compound & space group & case & functional & remark & result \\
\hline
Ba3In3Ga2 & P63/mmc, hexagonal & neutral missing barium atom (14-fold site), 32 atoms per supercell, pure elements as reference & vdW-DF & doubtful: it includes the strain energy of another functional's geometry & defect formation energy 1.74 eV \\
MgZn2P2 & - & thin (11-20)-oriented layer, thickness ≈ 8 Å, indices referred to the ordered cell, Cu substituted for the outermost Zn & DFT-HSE06 & - & computed bandgap 0.00 eV \\